{"formula": "palladium gold arsenide Pd5AuAs", "sg": "P4/mmm, no. 123", "xc": "DFT (r2SCAN)", "colour CIELAB (L*)": 79, "colour CIELAB (a*)": 1, "colour CIELAB (b*)": 3, "colour CIELAB (C*)": 3}
{"formula": "LiPd7 intermetallic", "sg": "Fm-3m, no. 225", "xc": "DFT (r2SCAN)", "colour CIELAB (L*)": 86, "colour CIELAB (a*)": 4, "colour CIELAB (b*)": 2, "colour CIELAB (C*)": 5}
{"formula": "LaCuGa2", "sg": "Cmcm", "xc": "DFT (r2SCAN)", "colour CIELAB (L*)": 82, "colour CIELAB (a*)": -1, "colour CIELAB (b*)": 3, "colour CIELAB (C*)": 3}
{"formula": "hafnium iron antimonide HfFeSb", "sg": "F-43m, no. 216", "xc": "DFT (r2SCAN)", "colour CIELAB (L*)": 71, "colour CIELAB (a*)": 2, "colour CIELAB (b*)": -2, "colour CIELAB (C*)": 3}
{"formula": "Mg2In5Bi4", "sg": "P2/m", "xc": "r²SCAN+rVV10", "colour CIELAB (L*)": 89, "colour CIELAB (a*)": 0.00, "colour CIELAB (b*)": 0.00, "colour CIELAB (C*)": 0.00}
{"formula": "barium cerium iron oxide Ba2CeFeO6", "sg": "Fm-3m, no. 225", "xc": "r²SCAN+U", "colour CIELAB (L*)": 49, "colour CIELAB (a*)": -6, "colour CIELAB (b*)": -8, "colour CIELAB (C*)": 10}
{"formula": "In3Au2PtSc2Y", "sg": "Amm2, no. 38", "xc": "DFT (r2SCAN)", "colour CIELAB (L*)": 78, "colour CIELAB (a*)": -3, "colour CIELAB (b*)": 8, "colour CIELAB (C*)": 9}
{"formula": "TiRhIrCu", "sg": "F-43m", "xc": "DFT (r2SCAN)", "colour CIELAB (L*)": 79, "colour CIELAB (a*)": 6, "colour CIELAB (b*)": -6, "colour CIELAB (C*)": 8}
{"formula": "ZrNi6Sn", "sg": "P4/mmm", "xc": "DFT (r2SCAN)", "colour CIELAB (L*)": 82, "colour CIELAB (a*)": 1, "colour CIELAB (b*)": 11, "colour CIELAB (C*)": 11}
{"formula": "indium zirconium selenide InZr4Se8", "sg": "R-3m, no. 166", "xc": "r²SCAN+rVV10", "colour CIELAB (L*)": 70, "colour CIELAB (a*)": -12, "colour CIELAB (b*)": 11, "colour CIELAB (C*)": 16}
{"formula": "Mg2Ag6Sn intermetallic", "sg": "C2/m, no. 12", "xc": "DFT (r2SCAN)", "colour CIELAB (L*)": 88, "colour CIELAB (a*)": -1, "colour CIELAB (b*)": 2, "colour CIELAB (C*)": 2}
{"formula": "MgAg2Au3 intermetallic", "sg": "Cmmm, no. 65", "xc": "DFT (r2SCAN)", "colour CIELAB (L*)": 90, "colour CIELAB (a*)": 3, "colour CIELAB (b*)": 6, "colour CIELAB (C*)": 6}
{"formula": "yttrium gallium carbide Y3GaC3", "sg": "Pmma, no. 51", "xc": "DFT (r2SCAN)", "colour CIELAB (L*)": 69, "colour CIELAB (a*)": 1, "colour CIELAB (b*)": -3, "colour CIELAB (C*)": 3}
{"formula": "iron cobalt platinum silicide Fe4CoPtSi2", "sg": "P-4m2, no. 115", "xc": "DFT (r2SCAN)", "colour CIELAB (L*)": 79, "colour CIELAB (a*)": 1, "colour CIELAB (b*)": 4, "colour CIELAB (C*)": 4}
{"formula": "TaTiGe2As2", "sg": "P4mm, no. 99", "xc": "DFT (r2SCAN)", "colour CIELAB (L*)": 75, "colour CIELAB (a*)": 0.00, "colour CIELAB (b*)": -3, "colour CIELAB (C*)": 3}
{"formula": "Hf3Rh4Al intermetallic", "sg": "P4/mmm, no. 123", "xc": "DFT (r2SCAN)", "colour CIELAB (L*)": 66, "colour CIELAB (a*)": 6, "colour CIELAB (b*)": -3, "colour CIELAB (C*)": 7}